formula  system  functional  remark  result
amorphous SiO2 with a surface OH concentration of 4.1 × 10¹⁴ cm⁻²  etch step (*O)SiF3 + CH3F(g) → *OCH3 + SiF4(g) (CH3F breaking the last Si-O back bond; once the site has reacted with 2 HF), Si site, reactant r(Si-F) = 1.56, 1.57, 1.57 Å and r(Si-O) = 1.60 Å, rupture of the 1.60 Å bond, A_cell = 1.45 nm²  HSE06-D3(BJ)//r2SCAN+rVV10 with a CCSD(T) cluster correction  not checked against measurements; one patch of a glass that a learned potential made; one site of one small amorphous model; the surface is metastable, as it has a lower form  adsorption energy before reaction (negative if bound) -0.34 eV; reaction energy (from the separated reactants to the separated products) 0.09 eV; reaction energy (from the separated reactants to the adsorbed products, before desorption) -0.21 eV
Si(111), with one F on each top Si atom  etch step (*Si)3SiF + HF(g) → (*Si)2SiF2 + *SiH (HF breaking the Si-Si back bond), 1.15 nm² cell  HSE06-D3(BJ)//r2SCAN+rVV10  not checked against measurements  adsorption energy before reaction (negative if bound) -0.08 eV; reaction energy (from the separated reactants to the product) -0.31 eV